Computed values

PBEsol on HSE06 geometries predicts that a complex of C at an interstitial site and Al at a substitutional site (C_i–Al_Si) in Si (charge 0, spin 1/2, about C2v symmetry, nucleus: Si with 4 Si at 2.33 to 2.36 Å, 3.24 Å from the atom with the most spin, mean of 4 alike) (remark: the isotropic part lacks core polarization) has an isotropic ²⁹Si hyperfine coupling a of -26.6 MHz and an axial ²⁹Si hyperfine coupling b (A∥ = a + 2b) of -4.26 MHz.

DD-PBE0 on HSE06 geometries predicts that a complex of a missing Si atom and a missing C atom (VSi–VC) in 3C-SiC (3C polytype, charge +1, spin 3/2, about C3v symmetry, nucleus: Si with 4 C at 1.88 to 1.89 Å, 4.61 Å from the atom with the most spin, mean of 6 alike) (remark: a state with opposed spins is lower; not HSE06's ground state; the isotropic part lacks core polarization) has an isotropic ²⁹Si hyperfine coupling a of -2.14 MHz and an axial ²⁹Si hyperfine coupling b (A∥ = a + 2b) of -0.46 MHz.

PBEsol on HSE06 geometries gives a missing Si atom (VSi) in alpha-quartz SiO2 [P3221, trigonal] (charge -3, spin 1/2, about C1 symmetry, nucleus: Si with 4 O at 1.61 to 1.62 Å, part of the defect, 3.88 Å from the atom with the most spin) (remark: HSE06, which gave the structure, may spread the hole too far; the isotropic part lacks core polarization) an isotropic ²⁹Si hyperfine coupling a of 0.04 MHz and an axial ²⁹Si hyperfine coupling b (A∥ = a + 2b) of -0.21 MHz.

DD-PBE0 on HSE06 geometries gives a Mn atom occupying a Si lattice site (MnSi) in β-Si3N4 (charge +1, spin 1, about Cs symmetry, nucleus: Si with 4 N at 1.72 to 1.77 Å, 3.11 Å from the atom with the most spin, mean of 2 alike) (remark: the isotropic part lacks core polarization) an isotropic ²⁹Si hyperfine coupling a of -6.16 MHz and an axial ²⁹Si hyperfine coupling b (A∥ = a + 2b) of -1.01 MHz.